According to HSE06, PtAu (Pm-3m) has a volume of 16 Å³/atom.
According to r2SCAN, In6NP4As (#156) has an elastic constant C44 of 28.81 GPa, a Poisson's ratio (Hill average) of 0.304, a Vickers hardness (empirical estimate) of 4.810 GPa, a longitudinal speed of sound in a polycrystal of 4.704 km/s, a transverse speed of sound in a polycrystal of 2.496 km/s and an elastic Debye temperature of 286.3 K.
At the PBEsol level, Pb2W2N5 (#12) shows a density of 9.614 g/cm³, a mean distance to the nearest neighbour of 2.018 Å, a lattice constant a of 12.04 Å, a lattice constant b of 3.713 Å, a lattice constant c of 6.593 Å and a β of the conventional cell of 92.73 °.
At the MS2 level, MnZrO3 (#161) (+1.5% biaxial strain in the (0001) plane) shows a net moment of 0.0 μB/atom.